First-principles data

Compound & System & Theory & Remark & Result \\
\hline
F-modified Si(100) (6.8 F atoms/nm² added to the clean p(2×2) buckled-dimer surface) & recoil ejection of SiF from the surface, kick along the outward normal to the group SiF as a whole, which has 3 Si-Si bonds to the surface and whose Si lies 1.51 Å below the highest atom, 1.18 nm² cell at 0 K, one trajectory after a recoil of 8.498 eV & r2SCAN molecular dynamics & - & increase in potential energy at t = 9 fs 0.98 eV; increase in potential energy at t = 18.84 fs 2.92 eV; increase in potential energy at t = 30.67 fs 4.58 eV; increase in potential energy at t = 45.37 fs 5.27 eV; increase in potential energy at t = 61.06 fs 5.58 eV; increase in potential energy at t = 80.8 fs 6.02 eV \\
clean Pt(111) & one impact of a neutral 4 eV Xe atom, incident at 45° from the normal, on a line that passes 1.40 Å from Pt at the top and 1.12 Å from Pt at the top, slab at 0 K, depths below the host's highest atom, negative above it & r2SCAN molecular dynamics & one trajectory, not a mean & increase in potential energy at t = 1.3 fs -0.06 eV; increase in potential energy at t = 27.2 fs -0.10 eV; increase in potential energy at t = 53.7 fs -0.12 eV; increase in potential energy at t = 80.2 fs -0.02 eV; increase in potential energy at t = 107.4 fs 0.40 eV; increase in potential energy at t = 136.8 fs 1.23 eV \\
bare W(110) & one impact of a neutral 25 eV Ar atom, incident along the normal, aimed at a point 0.1 Å from the highest W atom, on a line that passes 0.10 Å from W at the top and 1.48 Å from W 2.1 Å below the top, slab at 0 K, depths below the host's highest atom, negative above it & r2SCAN molecular dynamics & one trajectory, not a mean & increase in potential energy at t = 39.4 fs 2.73 eV; increase in potential energy at t = 48 fs 3.54 eV; increase in potential energy at t = 56.4 fs 6.07 eV; increase in potential energy at t = 64.7 fs 7.19 eV; increase in potential energy at t = 109.7 fs 8.77 eV; increase in potential energy at t = 319.7 fs 5.38 eV \\